Computed values

## AlN(10-10), with one OH on each top Al and one H on each top N, surface Al atom (bonded to 3 N and O, and to F of the adsorbate; 1.6 Å below the adsorbate-free surface's top heavy atom) beside intact adsorbed WF6, coverage 1.08 per nm²
r2SCAN on r2SCAN+rVV10 geometries results
remark: the surface is metastable, as it has a lower form; partly dissociated, with a bond stretched by over 18%; at best metastable, as a reacted form is lower; a bond of the surface opens
ground-state Bader charge of Al: 2.46 e
Al Bader charge (core-hole state, incl. hole charge): 2.80 e

## fluorinated m-HfO2(-111) at a coverage of 18.3 F atoms nm⁻², Al atom (bonded to 2 C, and to F of the surface) of intact adsorbed AlEt3, coverage 0.76 per nm²
r2SCAN on r2SCAN+rVV10 geometries results
remark: the surface is metastable, as it has a lower form; partly dissociated, with a bond stretched by over 18%; a bond of the surface opens
ground-state Bader charge of Al: 2.29 e
Al Bader charge (core-hole state, incl. hole charge): 2.28 e
screening electrons gained by the adsorbate with the core hole (Bader count, which overstates charge transfer): 0.20

## rhombohedral perovskite AlLaO3, Va_O–N_O pair, charge +1, atom: Al with 4 O at 1.79 to 1.91 Å and 1 N at 1.86 Å, 1.9 Å from the defect
r2SCAN results
ground-state Bader charge of Al: 2.46 e
change in Al Bader charge relative to the perfect crystal: -0.06 e

## adsorbate-free Al (111) facet, surface Al atom (bonded to 5 Al, and to C of the adsorbate; 0.4 Å above the adsorbate-free surface's top heavy atom) beside reacted Mo(CO)6 (split into C6MoO5 (on Al) and O (on Al)), coverage 0.91 per nm²
r2SCAN on r2SCAN+rVV10 geometries results
remark: other products may be lower
ground-state Bader charge of Al: 0.95 e
Al Bader charge (core-hole state, incl. hole charge): -0.17 e

## hydroxylated α-Al2O3(1-102), with 4.1 terminal OH and 4.1 bridging OH per nm², surface Al atom (bonded to 5 O, and to Cl of the adsorbate; 1.6 Å below the adsorbate-free surface's top heavy atom) beside reacted SiMe3Cl (split into C3H9Si (on O) and Cl (on Al)), coverage 0.82 per nm²
r2SCAN on r2SCAN+rVV10 geometries results
remark: other products may be lower
ground-state Bader charge of Al: 2.50 e
Al Bader charge (core-hole state, incl. hole charge): 2.87 e